With r²SCAN, we obtain for akimotoite (MgSiO3) in R-3, #148 (temperature: 600 K) an ω at 50% κph accumulation (100 nm grains) of 176 cm-1 and an ω at 90% κph accumulation (100 nm grains) of 464 cm-1.
With r²SCAN, we obtain for ZnGa2Se2S2 in C2, #5 (temperature: 600 K) an ω at 50% κph accumulation (100 nm grains) of 53 cm-1 and an ω at 90% κph accumulation (100 nm grains) of 96 cm-1.
With r²SCAN, we obtain for Gd2Hf2O5S2 in I4/mmm, #139 (temperature: 300 K) an ω at 50% κph accumulation (100 nm grains) of 73 cm-1 and an ω at 90% κph accumulation (100 nm grains) of 261 cm-1.
Calculations on rubidium tungsten chloride (Rb3W2Cl9) in P63/mmc, #194 (temperature: 300 K) with r²SCAN+U+rVV10 yield an ω at 50% κph accumulation (100 nm grains) of 27 cm-1 and an ω at 90% κph accumulation (100 nm grains) of 64 cm-1.
With r²SCAN, we obtain for BaAlSi4O3N5 in Cmc21, #36 (temperature: 600 K) an ω at 50% κph accumulation (100 nm grains) of 318 cm-1 and an ω at 90% κph accumulation (100 nm grains) of 648 cm-1.
Calculations on Ag2In2SeS3 in C2, #5 (temperature: 300 K) with r²SCAN+rVV10 yield an ω at 50% κph accumulation (100 nm grains) of 38 cm-1 and an ω at 90% κph accumulation (100 nm grains) of 95 cm-1.
Calculations on Sb2S3 in P21/c, #14 (temperature: 300 K) with r²SCAN+rVV10 yield an ω at 50% κph accumulation (100 nm grains) of 42 cm-1 and an ω at 90% κph accumulation (100 nm grains) of 118 cm-1.
With r²SCAN, we obtain for CsY(SeO3)2 in Pa-3, #205 (temperature: 300 K) an ω at 50% κph accumulation (100 nm grains) of 37 cm-1 and an ω at 90% κph accumulation (100 nm grains) of 162 cm-1.
With r²SCAN+U, we obtain for ScGaCr2O6 in R3 (at 300 K) an ω at 50% κph accumulation (100 nm grains) of 122 cm-1 and an ω at 90% κph accumulation (100 nm grains) of 279 cm-1.
With r²SCAN, we obtain for Lu3(SeO3)4F in P63, #173 (temperature: 300 K) an ω at 50% κph accumulation (100 nm grains) of 40 cm-1 and an ω at 90% κph accumulation (100 nm grains) of 135 cm-1.
Calculations on LaAlO3 in Imma (at 600 K) with r²SCAN yield an ω at 50% κph accumulation (100 nm grains) of 261 cm-1 and an ω at 90% κph accumulation (100 nm grains) of 512 cm-1.
With r²SCAN, we obtain for gadolinium yttrium vanadium oxide (GdY3V4O16) in C222, #21 (temperature: 600 K) an ω at 50% κph accumulation (100 nm grains) of 74 cm-1 and an ω at 90% κph accumulation (100 nm grains) of 328 cm-1.
Calculations on rubidium chromium chloride (RbCrCl3) in P-1, #2 (temperature: 300 K) with r²SCAN+U+rVV10 yield an ω at 50% κph accumulation (100 nm grains) of 37 cm-1 and an ω at 90% κph accumulation (100 nm grains) of 138 cm-1.
Calculations on SrCaMgP2 in Cmc21 (at 600 K) with r²SCAN+rVV10 yield an ω at 50% κph accumulation (100 nm grains) of 62 cm-1 and an ω at 90% κph accumulation (100 nm grains) of 215 cm-1.
With r²SCAN, we obtain for copper magnesium gallium sulfide (CuMg2GaS4) in I-42m, #121 (temperature: 600 K) an ω at 50% κph accumulation (100 nm grains) of 52 cm-1 and an ω at 90% κph accumulation (100 nm grains) of 147 cm-1.
Calculations on gold sulfide (AuS) in C2/m, #12 (temperature: 300 K) with r²SCAN+rVV10 yield an ω at 50% κph accumulation (100 nm grains) of 90 cm-1 and an ω at 90% κph accumulation (100 nm grains) of 141 cm-1.
With r²SCAN+U, we obtain for NiV2O6 in C2/m (at 600 K) an ω at 50% κph accumulation (100 nm grains) of 116 cm-1 and an ω at 90% κph accumulation (100 nm grains) of 750 cm-1.
With r²SCAN, we obtain for ZnPdTeO6 in P-31c, #163 (temperature: 300 K) an ω at 50% κph accumulation (100 nm grains) of 94 cm-1 and an ω at 90% κph accumulation (100 nm grains) of 253 cm-1.
With r²SCAN, we obtain for zirconium nickel bismuth antimonide (Zr3Ni4Bi2Sb2) in I-42m, #121 (temperature: 300 K) an ω at 50% κph accumulation (100 nm grains) of 65 cm-1 and an ω at 90% κph accumulation (100 nm grains) of 145 cm-1.
With r²SCAN, we obtain for Ca2(O2)F2 in C2/m (at 300 K) an ω at 50% κph accumulation (100 nm grains) of 143 cm-1 and an ω at 90% κph accumulation (100 nm grains) of 268 cm-1.
With r²SCAN+U, we obtain for Fe2(SeO4)3 in R-3, #148 (temperature: 300 K) an ω at 50% κph accumulation (100 nm grains) of 58 cm-1 and an ω at 90% κph accumulation (100 nm grains) of 216 cm-1.
With r²SCAN+rVV10, we obtain for strontium aluminum phosphide (Sr3AlP3) in Cmce, #64 (temperature: 600 K) an ω at 50% κph accumulation (100 nm grains) of 46 cm-1 and an ω at 90% κph accumulation (100 nm grains) of 113 cm-1.
With r²SCAN, we obtain for cadmium beryllium selenide (CdBeSe2) in Pna21, #33 (temperature: 300 K) an ω at 50% κph accumulation (100 nm grains) of 44 cm-1 and an ω at 90% κph accumulation (100 nm grains) of 152 cm-1.
Calculations on Ni2GaSeS2 in P1, #1 (temperature: 300 K) with r²SCAN yield an ω at 50% κph accumulation (100 nm grains) of 59 cm-1 and an ω at 90% κph accumulation (100 nm grains) of 132 cm-1.
With r²SCAN+U, we obtain for BaCaFe4O8 in P-31m (at 300 K) an ω at 50% κph accumulation (100 nm grains) of 114 cm-1 and an ω at 90% κph accumulation (100 nm grains) of 275 cm-1.
Calculations on copper platinum rhodium sulfide (CuPtRhS4) in Imma, #74 (temperature: 600 K) with r²SCAN yield an ω at 50% κph accumulation (100 nm grains) of 69 cm-1 and an ω at 90% κph accumulation (100 nm grains) of 145 cm-1.
Calculations on Cu2BS3 in Cc, #9 (temperature: 600 K) with r²SCAN yield an ω at 50% κph accumulation (100 nm grains) of 60 cm-1 and an ω at 90% κph accumulation (100 nm grains) of 88 cm-1.
Calculations on calcium silver fluoride (CaAgF4) in I4/mcm, #140 (temperature: 300 K) with r²SCAN yield an ω at 50% κph accumulation (100 nm grains) of 69 cm-1 and an ω at 90% κph accumulation (100 nm grains) of 247 cm-1.
With r²SCAN+U, we obtain for ZnFeCrO4 in Imma (at 300 K) an ω at 50% κph accumulation (100 nm grains) of 101 cm-1 and an ω at 90% κph accumulation (100 nm grains) of 256 cm-1.
Calculations on manganese zirconium sulfide (MnZrS3) in P21/m, #11 (temperature: 600 K) with r²SCAN yield an ω at 50% κph accumulation (100 nm grains) of 74 cm-1 and an ω at 90% κph accumulation (100 nm grains) of 198 cm-1.
Calculations on sodium lithium niobium selenide (NaLiNb2Se4) in P-3m1, #164 (temperature: 600 K) with r²SCAN yield an ω at 50% κph accumulation (100 nm grains) of 98 cm-1 and an ω at 90% κph accumulation (100 nm grains) of 138 cm-1.
Calculations on spinel CdCr2O4 in Fd-3m (at 600 K) with r²SCAN+U yield an ω at 50% κph accumulation (100 nm grains) of 138 cm-1 and an ω at 90% κph accumulation (100 nm grains) of 313 cm-1.